Crystal	Case	Theory	Remark	Result
transition state for the gas-phase abstraction reaction MoF6 + H → MoF5 + HF	on the doublet potential energy surface	ωB97X-D3(BJ)	-	length of the Mo-F bond being cleaved 1.87 Å; Mayer bond order of the breaking Mo–F bond 0.80; forming H–F bond length 1.63 Å; forming-bond H-F Mayer BO 0.10
first-order saddle point along the gas-phase silylation pathway from MoO2F2 + Si2H6 to MoO2(SiH3)F + SiH3F	on the singlet surface	ωB97X-D3(BJ)	-	length of the Mo-F bond being cleaved 2.10 Å; Mayer bond order of the breaking Mo–F bond 0.33; breaking Si–Si bond length 2.48 Å; MBO of the breaking Si–Si bond 0.63; forming Mo–Si bond length 2.81 Å; forming-bond Mo-Si Mayer BO 0.44
gas-phase proton-transfer reaction MoOF4 + CH3OH → MoO(CH3O)F3 + HF	-	ωB97X-D3(BJ)	-	internuclear separation of the reacting Mo–F bond in the first reactant 1.84 Å; MBO of the reacting Mo–F bond in reactant 1 0.90; Hirshfeld partial charge on the Mo atom of the first reactant 1.13 e; length of the reacting H–O bond in the second reactant 0.96 Å; H–O Mayer bond order in the second reactant (reacting bond) 0.98
formation of Mo(SiCl2F)F5 from MoF6 and SiCl2 via gas-phase insertion	-	ωB97X-D3(BJ)	a species has a lower, rearranged form	distance in the product between the formerly bonded Mo and F atoms 3.33 Å; Mo–F Mayer bond order in the product (broken bond) 0.00; length of the newly formed Mo–Si bond in the product 2.53 Å; Mayer bond order of the product's new molybdenum–silicon bond 0.86; length of the newly formed Si–F bond in the product 1.58 Å; Mayer bond order of the product's new silicon–fluorine bond 1.20
encounter complex for gas-phase conversion of MoO2F2 and AlH3 into MoH(O)2F and AlH2F by ligand exchange	spin multiplicity 1	ωB97X-D3(BJ)	-	Mo-F bond length (bond that breaks during the reaction) 1.85 Å; Mo-F MBO (bond broken on reaction) 0.85; Al-H bond length (bond that breaks during the reaction) 1.81 Å; Al-H MBO (bond broken on reaction) 0.33; molybdenum–hydrogen distance for the bond that the reaction forms 1.83 Å; Mayer bond index of the Mo-H bond that the reaction creates 0.61
gaseous MoFCl3	name: trichlorofluoromolybdenum	ωB97X-D3(BJ)	-	Mo–F distance 1.833 Å; distance between the central Mo atom and a coordinating Cl atom 2.228 Å; bond angle ∠(Cl–Mo–Cl) 106 degrees; θ_Cl-Mo-F 113 degrees
gas-phase reaction MoOF4 + SiH3NHSiH3 → MoO(N(SiH3)2)F3 + HF	second reactant: a molecular model of an imide bridge; surface modeled: silicon nitride	ωB97X-D3(BJ)	-	internuclear separation of the reacting Mo–F bond in the first reactant 1.84 Å; MBO of the reacting Mo–F bond in reactant 1 0.90; Hirshfeld partial charge on the Mo atom of the first reactant 1.13 e; length of the reacting H–N bond in the second reactant 1.01 Å; H–N Mayer bond order in the second reactant (reacting bond) 0.91
gas-phase ligand exchange between MoF6 and SiH2Cl2 to form MoHF5 and SiHCl2F	-	ωB97X-D3(BJ)	-	internuclear separation of the reacting Mo–F bond in the first reactant 1.82 Å; MBO of the reacting Mo–F bond in reactant 1 0.97; Hirshfeld partial charge on the Mo atom of the first reactant 1.15 e; length of the reacting Si–H bond in the second reactant 1.47 Å; Si–H Mayer bond order in the second reactant (reacting bond) 0.94; Hirshfeld atomic charge q(Si) in the second reactant 0.35 e